{"compound": "V2O5", "system": "sheet, +2.4% uniaxial strain along a shortest lattice vector", "method": "DFT (PBE)", "transverse strain in the plane [%]": -1.792}
{"compound": "AlB2P2Sb", "space_group": "P3m1", "system": "at 2.5 GPa", "method": "DFT (PBE)", "volume [Å³ per atom]": 17}
{"compound": "ordered Mg₂Ge₀.₅Si₀.₅O₄", "space_group": "P3m1", "system": "at the lattice parameters of Mg₄SnSiO₈", "method": "r2SCAN meta-GGA", "hole mass (harmonic mean over directions) [m_e]": 4.283}
{"compound": "InTe", "space_group": "R3m", "method": "PBE+D3(BJ)", "formation energy [eV per atom]": -0.3, "measured": "InTe (I4/mcm): formation enthalpy -17.2 kcal/mol, or -0.373 eV/atom (298 K)"}
{"compound": "HfZr₂Se₆", "space_group": "C2/m", "method": "SevenNet-l3i5+D3(BJ) (machine-learned potential)", "shear modulus (Hill average) [GPa]": 21.01, "Young's modulus (Hill average) [GPa]": 53.20, "Poisson's ratio (Hill average)": 0.266}
{"compound": "ThNi₂Ge₂", "space_group": "I4/mmm", "method": "LAK", "calculated band gap [eV]": 0.0}
{"compound": "Ti3GeO8", "space_group": "P2", "method": "revPBE", "hole mass (harmonic mean over directions) [m_e]": 1.780}
{"compound": "ordered Sn₀.₅Si₀.₅C", "space_group": "P6₃mc", "method": "DFT-LDA", "hole mass (harmonic mean over directions) [m_e]": 0.521}
{"compound": "ScLaCrGa6", "space_group": "F-43m", "system": "on the lattice of SmLaCrGa6", "method": "r2SCAN meta-GGA", "density of states within about 0.2 eV of the Fermi level [states/eV per atom]": 0.402, "spin polarisation near the Fermi level [%]": -2.19, "largest spin moment on one atom [μB]": 3.023}
{"compound": "InSb", "space_group": "P6₃/mmc", "method": "WC", "density of states within about 0.4 eV of the Fermi level [states/eV per atom]": 0.569}
{"compound": "TaNbMoP3", "space_group": "R3", "system": "+1.6% biaxial strain in the (10-10) plane", "method": "DFT (PBEsol)", "calculated band gap [eV]": 0.0}
{"compound": "MnZn₄", "space_group": "Im-3m", "method": "WC", "remark": "not the ground state", "largest spin moment on one atom [μB]": 2.779}
{"compound": "HfSi₂N₄", "space_group": "Cc", "system": "-1.2% [100] uniaxial strain", "method": "DFT (PBE)", "calculated band gap [eV]": 1.9}
{"compound": "Ni2SSe", "space_group": "P-6m2", "system": "at 3 GPa", "method": "DFT (PBEsol)", "change in volume [%]": -1.922}
{"compound": "SrPbZr₂O₆", "space_group": "Pmm2", "method": "MACE-MPA-0 (machine-learned potential)", "volume [Å³ per atom]": 15}
{"compound": "InS", "system": "2D form", "method": "PBE+D4", "electron affinity [eV]": 4.5}
{"compound": "ordered ZrSnS₀.₅Se₃.₅", "system": "2D form", "method": "WC", "work function [eV]": 5.9}
{"compound": "ZrTe₂O₈", "space_group": "P-3m1", "method": "r2SCAN meta-GGA", "remark": "doubtful", "hole mass (harmonic mean over directions) [m_e]": 2.696}
{"compound": "Co₆TiSiGe₅", "space_group": "P6mm", "system": "+1.5% [0001] uniaxial strain", "method": "DFT (PBEsol)", "mean transverse strain [%]": -0.404}
{"compound": "CdMn3S4", "space_group": "P-3m1", "system": "at 1.5 GPa", "method": "DFT-LDA", "density of states within about 0.2 eV of the Fermi level [states/eV per atom]": 0.166, "spin polarisation near the Fermi level [%]": 19.65, "largest spin moment on one atom [μB]": 3.891}
{"compound": "ordered Ge₀.₆₂₅Si₀.₃₇₅", "space_group": "P3m1", "system": "biaxial ε∥ = +1%, (0001) plane", "method": "DFT (PBE)", "remark": "without LO-TO splitting", "highest zone-center phonon [cm⁻¹]": 388}
{"compound": "Cd₅ZnO₆", "space_group": "P-3m1", "method": "SevenNet-0 (machine-learned potential)", "formation energy [eV per atom]": -1.1}
{"compound": "YCo₂Si₂", "space_group": "I4/mmm", "system": "at the lattice parameters of YCo₂Ge₂", "method": "r2SCAN meta-GGA", "density of states within about 0.2 eV of the Fermi level [states/eV per atom]": 0.452}
{"compound": "Hf₂VO₆", "space_group": "P-3m1", "method": "DFT (PBEsol)", "density [g/cm³]": 9.283, "mean distance to the nearest neighbour [Å]": 2.091, "lattice constant a [Å]": 3.505, "lattice constant c [Å]": 8.472, "mean distance from the V site to its 8 nearest neighbours [Å]": 2.074}